Calculated properties

compound & system & functional & remark & energy change from the stoichiometric interface (relative to O2 at 0 K, uncorrected) [eV per O added] \\
\hline
short-circuited W(110)/Hf$_{0.5}$Zr$_{0.5}$O$_2$(001)/W(110) capacitor with a polar Pca2_1 film & monodomain layer 8 cation planes thick, ordered cation sublattice, abrupt junctions, bcc W strained to be commensurate with the layer, P measured from cubic fluorite, O-rich upper interface (1/6 extra per outermost cation), polarized toward it & LDA on r²SCAN+rVV10 geometries & not checked against measurements; includes any change in the interface's reconstruction & -4.62 \\
polar Pca2_1 Hf$_{0.5}$Zr$_{0.5}$O$_2$(001) slab between the Ti faces of two TiN(111) electrodes shorted together & ordered alloy slab spanning 8 cation planes, NaCl-structure TiN constrained to the film's in-plane lattice, one domain, abrupt interfaces, 1/2 extra oxygen per outermost cation at the top interface, P referenced to cubic fluorite and pointing at that interface & PBEsol on r²SCAN+rVV10 geometries & not checked against measurements; the reference film became distorted at an interface; includes any change in the interface's reconstruction & -5.07 \\